Y4Rh7As6 (Im-3m), temperature: 300 / self-consistent phonons (a learned potential corrected by r²SCAN, on DFT's structure as the potential relaxed it when warm) / lowest static phonon frequency in the supercell at room temperature (SCPH, r2SCAN-corrected potential): 52 cm-1 / SCPH static frequency of the lowest cell-doubling phonon at room temperature with an r2SCAN-corrected MLIP: 53 cm-1 / static frequency of the lowest-lying zone-centre optic mode at room temperature by SCPH with an interatomic potential corrected to the r2SCAN level: 67 cm-1 / anharmonicity measure σ including zero-point motion at room temperature from SCPH with an r2SCAN-corrected potential: 0.20 / equilibrium volume at room temperature (SCPH, r2SCAN-corrected MLIP): 17.38 Å³/atom / SCPH lattice vibrational free energy at room temperature (r2SCAN-corrected machine-learned force field): -25.3 meV atom⁻¹